| compound | space group | case | theory | remark | result |
|---|---|---|---|---|---|
| InGaZnO4 | P2/m | P_{O} center, cation-ordered model, O sublattice site surrounded by 2 Ga + 2 Zn at 2.03 Å on average, spin moment 1 μB at charge 0 and 0 μB at charge -1, higher-energy local minimum at charge -1 | DD-r²SCAN + one-dimensional multiphonon theory with HSE06 coupling | one charge is never the lowest (negative U); such values missed their lab check badly, and real capture can be far faster | electron capture cross-section σ_n at room temperature via direct multiphonon emission, defect charge q = 0 before capture 1.9e-15 cm² |
| monoclinic HfO2 | - | P_{Hf} center, spin state with total moment 0 μB for defect charge +1 and 1 μB for defect charge 0, metastable form of the defect at charge +1 | HSE06 + one-dimensional multiphonon theory | one charge is never the lowest (negative U); the carrier changes its orbital on the way; one vibration describes it poorly; the host also self-traps holes; such values missed their lab check badly, and real capture can be far faster | direct multiphonon-emission cross section for valence-band hole capture at room temperature, q = 0 7.4e-18 cm²; direct multiphonon-emission cross section for valence-band hole capture at 150 K, q = 0 5.9e-18 cm²; direct multiphonon-emission cross section for valence-band hole capture at 450 K, q = 0 1.1e-17 cm²; hole trapping coefficient at room temperature via direct multiphonon emission, trap charge state 0 prior to capture 4.9e-11 cm³/s; activation energy of the hole capture cross section near 300 K for charge state 0 0.02 eV |